Calculated properties

formula & system & functional & remark & atomic s spin population ρ$_s$ in the PAW sphere [electrons] & spin-up minus spin-down p occupancy of the atom's PAW sphere [electrons] & on-site d spin population (PAW sphere) [electrons] \\
\hline
amorphous-phase InGaZnO$_4$ & Zn atom (neighbours O at 1.86, 1.91, 1.99 and 2.11 Å; nearest metal In at 2.97 Å; 2.72 Å from the defect) at interstitial H (charge 0; as H on metal; nearest metals Zn at 1.7 Å, Zn at 2.7 Å, Zn at 2.8 Å, Ga at 2.9 Å and Zn at 3.0 Å) & LAK on r²SCAN geometries & a learned potential made the glass; this form is never the stable one in HSE06 & -0.002 & -0.002 & 0.002 \\
non-crystalline In–Ga–Zn oxide with [In]:[Ga]:[Zn] = 1:3:6 & Zn atom (neighbours O at 1.94, 1.96 and 2.05 Å; nearest metal Zn at 2.81 Å; 1.9 Å from the defect) with the most spin in its sphere at an O vacancy holding one H (charge 0; as H on metal; the missing O was bonded to 1 In, 1 Ga and 2 Zn; nearest metals Zn at 1.7 Å, Zn at 1.9 Å, Ga at 2.2 Å, In at 2.3 Å and Zn at 2.8 Å) & r2SCAN & a learned potential made the glass; it may ionize in a larger cell; this form is never the stable one in HSE06 & 0.077 & 0.052 & -0.003 \\
amorphous In-Ga-Zn oxide (In:Ga:Zn = 1:2:1) & Zn atom (neighbours O at 1.91, 1.97, 2.05 and 2.12 Å; nearest metal In at 3.04 Å; 2.04 Å from the defect) at an O vacancy (charge +1; the missing O was bonded to 2 Ga and 1 Zn; nearest metals Ga at 1.7 Å, Zn at 2.0 Å, Ga at 2.6 Å, Zn at 3.4 Å and Ga at 3.5 Å) & r2SCAN & a learned potential made the glass; this form is never the stable one in HSE06 & 0.002 & 0.006 & 0.013 \\